r2SCAN+rVV10 predicts that La<sub>3</sub>C<sub>2</sub>N<sub>2</sub> (I4/mmm) has a magnetization M of 0.0 μ_B/atom.
r2SCAN+rVV10 gives Ac2RuAl (Pmmn) a magnetization M of 0.0 μ_B/atom.
DFT-r2SCAN gives the copper beryllium sulfide Cu<sub>2</sub>BeS<sub>2</sub> (P4<sub>1</sub>2<sub>1</sub>2) a magnetization M of 0.0 μ_B/atom.
DFT-r2SCAN predicts that CaScMg2Si2 (Pmn21) has a magnetization M of 0.0 μ_B/atom.
DFT-r2SCAN gives Rb2CF6 (P-421m) a magnetization M of 0.0 μ_B/atom.
DFT-r2SCAN predicts that the indium titanium nitride In<sub>2</sub>Ti<sub>4</sub>N<sub>3</sub> (P-3m1) has a magnetization M of 0.0 μ_B/atom.
r2SCAN+rVV10 gives BiBO<sub>3</sub> (R-3c) a magnetization M of 0.0 μ_B/atom.
DFT-PBE gives the thallium nickel sulfide TlNi<sub>2</sub>S<sub>2</sub> (I4/mmm) a magnetization M of 0.0 μ_B/atom.